Computed values

According to GW (G0W0@PBE), a neutral aluminum-on-indium antisite (site 4 of 4) in In₅Al₃As₈ (#16) (32-atom supercell) has a calculated maximum gap around the Fermi energy of 1.137 eV and a calculated energy of the lowest unoccupied state relative to the highest occupied state of 1.137 eV.